At the optB88-vdW//rev-vdW-DF2 level, the AlH₂Cl* → AlH₂* + Cl* step on the (001) face of Al/Cu-terminated η2-CuAl, indexed with b < c < a (remark: this method puts whole depositions too far uphill) shows a reaction energy for separately adsorbed reactants and products of 0.00 eV.
At the rev-vdW-DF2 level, CpZrCl3(ads) + AlCl₂(ads) → CpZrCl2(ads) + AlCl₃(ads) on Al-terminated D0_23 ZrAl₃(110) (remark: this method puts whole depositions too far uphill) shows a reaction energy for separately adsorbed reactants and products of -0.49 eV.
According to HSE06-D3(BJ)//r2SCAN+rVV10 with a ωB97M-V cluster correction, the etch step (*Ge)GeF3 + H2O(g) → *GeH + GeF3(OH)(g) (H2O breaking the last Ge-Ge back bond; once the site has reacted with 2 F2) on germanium (100) surface in the 2×1 reconstruction with one fluorine atom at each end of every dimer (1.28 nm² surface cell) (remark: not checked against measurements; may include the relief of strain in an etched pit; other bonds change too) has a reaction energy from separated reactants to separated products of 0.45 eV, a reaction energy from separated reactants to adsorbed products of -0.20 eV and an energy required to desorb the volatile reaction product of 0.65 eV.
At the r2SCAN+rVV10//rev-vdW-DF2 level, the surface reaction Mo(NH₂)(PF₃)₄(ads) → Mo(PF₃)₄(ads) + NH₂(ads) on Mo/N-terminated β-Mo₂N(001) (remark: this method puts whole depositions too far uphill) shows a reaction energy for separately adsorbed reactants and products of -0.02 eV.
According to rev-vdW-DF2, the dissociation of adsorbed SiHCl₃ into adsorbed SiHCl₂ and Cl on CH₂CHCH₂-precovered Ni/Si-terminated NiSi(111) (1.7 CH₂CHCH₂/nm²) (surface cell area 1.16 nm²) (remark: not checked against measurements) has a reaction energy for separately adsorbed reactants and products of -1.49 eV.
According to RPBE//r2SCAN+rVV10, the reaction H* + H* → H2(g) (recombinative desorption) at two top atoms that face each other across a trough (Ga-H and P-H) on otherwise bare GaP(110) surface (1.25 nm² supercell) (remark: not checked against measurements; a state may be no true minimum) has a ΔEr to the adsorbed state, before desorption of -0.11 eV and an energy cost of releasing the product molecule from the surface into the gas phase of -0.05 eV.
According to rev-vdW-DF2//r2SCAN+rVV10, the reaction GeCl3* → GeCl2* + Cl* (decomposition of an adsorbed fragment; the group's Cl moves to a surface Ge atom that is two bonds from its site, and its Ge atom bonds to a surface Ge atom that is two bonds from its site) at the two atoms of one dimer (Ge-GeCl3 and Ge-Cl) on otherwise clean silicon (001)-(2×1) surface whose top atomic layer is germanium (2.36 nm² surface cell) (remark: not checked against measurements; a state with two lone dangling bonds may have a lower, spin-polarized form) has a reaction energy (ΔE_rxn) of 0.06 eV.
At the RPBE//rev-vdW-DF2 level, the cleavage of adsorbed CH₃CH₂OH to adsorbed CH₃CHOH plus adsorbed H on Mo(110) precovered to 1.1 PhMe per nm² (surface cell area 1.75 nm²) (remark: not checked against measurements) shows a reaction energy for separately adsorbed reactants and products of -0.21 eV.
At the r2SCAN+rVV10//rev-vdW-DF2 level, the reaction of adsorbed Rh(hfac) with adsorbed H giving adsorbed Rh and adsorbed Hhfac on Rh(100) (Hhfac: hexafluoroacetylacetone (enol), hfac: hexafluoroacetylacetonate) (remark: this method puts whole depositions too far uphill; a bond is so stretched that an adsorbate may be little more than its pieces) shows a reaction energy for separately adsorbed reactants and products of 0.04 eV.
At the rev-vdW-DF2 level, the reaction CCHCHCHCCHCHC* + O* → CCHCHCCCHCHC* + OH* on Pt(111) (remark: not checked against measurements) shows a reaction energy for separately adsorbed reactants and products of 0.04 eV.
According to rev-vdW-DF2, SiCl₂* dissociation into SiCl* and Cl* on Si-terminated Mo₃Si(110) with 14.8 preadsorbed F atoms per nm² (surface cell area 1.35 nm²) (remark: not checked against measurements; the surface itself rearranges; the layer rearranges into a lower form than its reference; the layer rearranges into a higher form than its reference, and a lower one may exist; the layer has a lower arrangement that the search missed; may include a further rebuilding of the surface) has a reaction energy for separately adsorbed reactants and products of 0.14 eV.
According to r2SCAN+rVV10//rev-vdW-DF2, the reaction Hf(cyclo[CCHCHCHCH])CpCl* → Hf(cyclo[CCHCHCHCH])(Cp)* + Cl* on Hf/N-terminated HfN(100) (remark: this method puts whole depositions too far uphill) has a reaction energy for separately adsorbed reactants and products of 0.25 eV.